DFT results

According to r2SCAN molecular dynamics, one impact of a neutral 5 eV O atom on a-SiO<sub>2</sub> with F (reconstructed) (normal incidence at 0 K, aimed 0.1 Å off the highest Si, the path missing an F 0.8 Å above the top by 0.89 Å and an Si 0.4 Å below the top by 0.10 Å) (remark: the total energy wasn't well conserved; one trajectory, not a mean; a learned potential made the glass) has an energy of the most energetic O recoil in the target of 1.10 eV, an energy of the most energetic Si recoil in the target of 0.99 eV and an energy of the most energetic F recoil in the target of 1.65 eV.